Computed values

At the PBEsol level, the (10-10) InNiLa surface (#189) (film 19.2 angstroms in thickness) shows a work function Φ of 2.84 eV.
According to PBEsol, the (100) BiSnAu2 surface (#59) (film 8.8 angstroms in thickness) has a work function Φ of 4.39 eV.
According to LDA, the (010) surface of NiAgSe3 (C2/m) (17.3 Å film) has a work function Φ of 5.17 eV.
At the HSE06 level, a neutral vacant sulfur site (site 2 of 3) in a sheet of SnTiS3Se (36-site supercell) (remark: doubtful) shows a work function Φ of 5.61 eV.
At the PBEsol level, the (11-20) surface of TiS (P63/mmc) (4.8 Å film) shows a work function Φ of 3.72 eV.
According to PBEsol, the (10-10) surface of MnSe (P63mc) (3.6 Å film) (remark: not the ground state) has a work function Φ of 4.22 eV.
At the PBEsol level, a (110) film of AuAg8 (about 12 Å thick ({100} on the underlying cubic axes)) shows a work function Φ of 4.39 eV.
At the vdW-DF-cx level, the (110) AlOsMoLi surface (#216) (film 4.3 angstroms in thickness) shows a work function Φ of 3.47 eV.